DFT results

r²SCAN on HSE06 geometries run on wurtzite AlN (P63mc), Fe on Al's site, charge +1, spin 2, about C3v symmetry, nucleus: N with 3 Al at 1.90 to 1.94 Å and 1 Fe at 1.91 Å, 1.91 Å from the atom with the most spin, mean of 3 alike (remark: in a test radical the isotropic part was over 25% off the all-electron value) finished: isotropic ¹⁴N hyperfine coupling a = 5.79 MHz, axial ¹⁴N hyperfine coupling b (A∥ = a + 2b) = 1.32 MHz
HSE06 run on hexagonal GaN, complex formed by Al replacing Ga and Mn replacing Ga (Al(Ga)–Mn(Ga)), charge +1, spin 3/2, about C1 symmetry, nucleus: N with 1 Mn at 1.88 Å and 3 Ga at 2.00 to 2.01 Å, 1.88 Å from the atom with the most spin finished: isotropic ¹⁴N hyperfine coupling a = -3.96 MHz, axial ¹⁴N hyperfine coupling b (A∥ = a + 2b) = -2.51 MHz, quadrupole coupling eQVzz/h of ¹⁴N = 1.47 MHz, field-gradient asymmetry η = 0.33, net spin on the atom (in its Voronoi cell) = -0.105 electrons, net s spin on the atom (in its PAW sphere) = -0.006 electrons